Bi2Ge3Te6 [R3m, rhombohedral], cell and coordinates from the r²SCAN meta-GGA | HSE06 (remark: without dispersion, so weakly bound layers or chains may lie too far apart; its Fermi surface is small, so slight doping could change this greatly; it has a gap, or nearly one, in some functional, so may be no metal; this method found a gap on its coarse mesh, which may be false) | Sharvin conductance per unit area through the (0001) plane: 0.0138 ×10¹⁵ S/m² | Sharvin conductance per unit area through the (10-10) plane: 0.0200 ×10¹⁵ S/m² | Sharvin conductance per unit area through the (11-20) plane: 0.0205 ×10¹⁵ S/m² | Sharvin conductance per unit area through the (10-11) plane: 0.0201 ×10¹⁵ S/m²
a-Al2O3 with an OH site density of 7.2 sites/nm², reaction Mo(PhEt)2 → Mo(PhEt)* + PhEt (Mo(PhEt)2 = bis(ethylbenzene)molybdenum), 2.22 nm² periodic slab model | HSE06-D3(BJ)//r2SCAN+rVV10 (remark: r2SCAN+rVV10 missed its lab check on barriers; a lower path may exist; one patch of a glass that a learned potential made; other bonds change too; the saddle may be that of another motion; the slab has a lower form) | E_a from the adsorbed state: 2.16 eV | ΔE_TS (vs. separated reactants): 0.89 eV
(101) face of alpha-cristobalite SiO2 carrying 4.9 hydroxyls per square nanometre as single silanols, Al atom (in C2H7AlN; bonded to N and C, and to 2 O of the surface) of the adsorbed product of the step O-AlEt2* + NH3 → O-AlEt(NH2)* + C2H6 (earlier: AlEt3 monomer binds at O-H and loses Et as C2H6), at a coverage of 0.61/nm² | PBEsol ΔSCF on r2SCAN+rVV10 geometries (remark: not checked against measurements; the product may have lower forms) | XPS chemical shift of Al 2p3/2 relative to aluminum bonded to 3 C in gaseous triethylaluminum (TEA): 0.32 eV
dititanium nitride (Ti2N) [P42/mnm, tetragonal], H at a vacancy trap on the Ti sublattice, H coordinated by 3 Ti and 1 N | PBEsol on rescaled r2SCAN geometries (remark: not checked against measurements) | vacancy trapping energy of interstitial hydrogen neglecting zero-point energy (positive when trapping is favorable): 0.32 eV | E_b(H–vacancy) for interstitial H (positive = bound, incl. r²SCAN ZPE): 0.34 eV